Simulation summary

Compound; Space group; Functional; Bulk modulus [GPa]
cubic SnInAu6; Fm-3m; GGA-PBEsol; 134
BaScAl; I4/mmm; GGA-PBEsol; 31